* Sn₃S₄Se₂, nanosheet: HSE12 calculated widest gap near the Fermi level 2.300 eV, calculated gap between filled and empty levels 2.300 eV
* NaCaP [F4̄3m], (110) surface plane, 9.5 Å thick film: r²SCAN+D3(BJ) electron affinity 2.26 eV
* hexagonal Ni₃In: DFT (r2SCAN) density of states within about 0.4 eV of the Fermi level 0.823 states/eV per atom, spin polarisation near the Fermi level -46.01 %, largest spin moment on one atom 0.324 μB
* D03 Fe₃Ge, Cr on the Ge site, on 1 of 8 sublattice sites: v2-sregTM (remark: doubtful) density of states within about 0.4 eV of the Fermi level 0.877 states/eV per atom, spin polarisation near the Fermi level -31.73 %, net spin moment of the cell 49.03 μB, largest spin moment on one atom 2.601 μB
* TaNbSi₃C₅ [P3m1], W on the Ta site, on 1 of 4 sublattice sites: DFT (LDA) density of states within about 0.4 eV of the Fermi level 0.352 states/eV per atom
* IrPt₂ [P3̄m1], (101̄0) surface plane, 16.7 Å thick film: DFT (LDA) density of states within about 0.2 eV of the Fermi level 1.481 states/eV per atom
* ilmenite-type magnesium metagermanate, Ru on the Ge site, dopant: Ru, 25%: DFT (LDA) calculated gap between filled and empty levels 0.121 eV
* MgCdZn₂O₄ [I4̄], neutral Mg monovacancy, 32-atom supercell: PBEsol+SOC net spin moment of the cell 1.999 μB, largest spin moment on one atom 0.358 μB, largest orbital moment on one atom, in size 0.004 μB
* VCo₂Ga₃ [P4/mmm]: DFT (r2SCAN) lattice constant a 2.789 Å, lattice constant c 9.471 Å
* Ga₈P₅Sb₃ [R3], neutral P monovacancy (site 2 of 3), 32-atom simulation cell, with respect to the elemental phases: DFT-PBEsol formation energy 1.02 eV
* La₂Ir₅B₄ [Fmmm]: r²SCAN+SOC density of states within about 0.4 eV of the Fermi level 0.257 states/eV per atom
* Rh₃CoRu₃Ti [Pmm2]: PET-OMat-S (machine-learned potential) shear modulus (Hill average) 110.2 GPa, Young's modulus (Hill average) 285.1 GPa, highest zone-centre vibration of the computed cell 241.0 cm⁻¹, energy of mixing from Rh3Co4Ti and Rh3Ru4Ti in the Pmm2 structure 31.06 meV/atom, Poisson's ratio (Hill average) 0.293, longitudinal speed of sound in a polycrystal 5.883 km/s
* Ga₃Al₄As₇ [Cm]: DFT (r2SCAN) lattice constant a 28.65 Å, lattice constant b 4.015 Å, lattice constant c 5.669 Å
* BaAg2Al [P63/mmc], (10-10) surface, 11.9 Å film: r²SCAN+SOC work function 2.83 eV
* Cs2BaI4 [C2/m], (100) surface, 13.4 Å film: DFT (LDA) ionization potential 5.75 eV
* MgBeHg₄S₆ [Cm]: DFT (LDA) formation energy -0.59 eV per atom
* RbK2I3 [Immm]: hybrid DFT (HSE06) lattice constant a 5.118 Å, lattice constant b 7.261 Å, lattice constant c 15.38 Å, density 3.164 g/cm³, mean distance to the nearest neighbour 3.582 Å, shortest distance between two atoms 3.561 Å
* HgZnSSe [Pm], (010) surface plane, 6.0 Å thick film: DFT-PBEsol ionization potential 5.79 eV
* scandium thiophosphate, neutral S monovacancy (site 4 of 4) in a sheet, 36-atom supercell: hybrid DFT (HSE06) (remark: doubtful) ionization potential 6.74 eV
* gallium diiodide [C2], Br on the I site (site 2 of 2), on 1 of 16 sublattice sites: PBEsol+SOC calculated widest gap near the Fermi level 2.300 eV, calculated gap between filled and empty levels 2.300 eV
* Cd₄ZnO₅ [R3m], (112̄0) surface plane, 5.2 Å thick film: DFT (r2SCAN) ionization potential 5.65 eV
* Pd₈InGa₂ [Immm], (001) surface plane, 18.2 Å thick film: rev-vdW-DF2 work function 5.02 eV
* Cu₃Nb₂O₈ [P1̄]: DFT (r2SCAN) (remark: not the ground state) volume 11.5 Å³ per atom
* Au2Ag [I4/mmm], (001) surface, 18.4 Å film: DFT-PBEsol work function 5.06 eV